With r²SCAN, we obtain for K2 Te5 (space group No. 12) an average nearest-neighbor distance at the 10-coordinate K site of 3.820 Å.